Computed values

orthorhombic Bi2S3(100)/cubic Si(110) heterostructure, lattice match 4 | r2SCAN+rVV10 with HSE06 band edges | VBM of the film relative to the substrate: -1.31 eV | CBM of the film relative to the substrate: -0.804 eV
Pm-3m KMgF3(100) on P-4m2 AlGaAs2(100) [zincblende (110)], fit 4 | r2SCAN+rVV10 with HSE06 band edges | VBM of the film relative to the substrate: -4.98 eV | CBM of the film relative to the substrate: 3.07 eV
rhombohedral Bi2Te2Se(0001)/cubic Si(100) heterostructure, lattice match 4 | r2SCAN+rVV10 with HSE06 band edges | VBM of the film relative to the substrate: -0.283 eV | CBM of the film relative to the substrate: -1.10 eV
orthorhombic LiC(011)/hexagonal BN(0001) heterostructure, lattice match 2 | r2SCAN+rVV10 with HSE06 band edges | VBM of the film relative to the substrate: 0.576 eV | CBM of the film relative to the substrate: -0.297 eV
tetragonal Tb2O2Te(101)/cubic Si(100) heterostructure, lattice match 4 | r2SCAN+rVV10 with HSE06 band edges (remark: 4f levels left out) | VBM of the film relative to the substrate: -0.846 eV | CBM of the film relative to the substrate: -0.197 eV
monoclinic SrNb2O6(101)/tetragonal GeO2(100) heterostructure | r2SCAN+rVV10 with HSE06 band edges | VBM of the film relative to the substrate: -0.174 eV | CBM of the film relative to the substrate: 0.586 eV
tetragonal La2O2Te(101)/cubic AlAs(110) heterostructure | r2SCAN+rVV10 with HSE06 band edges | VBM of the film relative to the substrate: 1.60 eV | CBM of the film relative to the substrate: 2.24 eV
tetragonal CdAs2(100)/tetragonal AgLaOS(001) heterostructure | r2SCAN+rVV10 with HSE06 band edges | VBM of the film relative to the substrate: -0.00201 eV | CBM of the film relative to the substrate: -1.49 eV